At the the Wannier-Mott model (on r2SCAN's masses and permittivity) level, Sr3Ga3N5 (P-1) (remark: by the Wannier-Mott model) shows a calculated binding energy of the exciton associated with the optical gap of 0.07 eV.
According to the Wannier-Mott model (on r2SCAN's masses and permittivity), Tl3GeTe3 (P-1) (remark: by the Wannier-Mott model) has a calculated binding energy of the exciton associated with the optical gap of 0.03 eV.
At the the Wannier-Mott model (on r2SCAN's masses and permittivity) level, Sn3BaO4 (P-62c) (remark: by the Wannier-Mott model) shows a calculated binding energy of the exciton associated with the optical gap of 0.15 eV.